DFT results

Compound; Space group; Method; Result
PaNi₂OsBe₂; Cmmm; DFT-LDA; "ρ 12.60 g/cm³; signed distance to the hull of all other phases (positive above) 24 meV/atom; total DOS at the Fermi energy 0.51 per eV per atom"
NaPaN₂; I4₁/amd; r2SCAN meta-GGA; "ρ 7.88 g/cm³; energy of cohesion 5.66 eV/atom"
TaTe; P-6m2; r2SCAN+rVV10; "ρ 12.11 g/cm³; signed distance to the hull of all other phases (positive above) 520 meV/atom; energy of cohesion 5.26 eV/atom; total DOS at the Fermi energy 0.65 per eV per atom"
YB₂C₄; Ibam; DFT (PBEsol); "ρ 3.46 g/cm³; signed distance to the hull of all other phases (positive above) 105 meV/atom; total DOS at the Fermi energy 0.21 per eV per atom"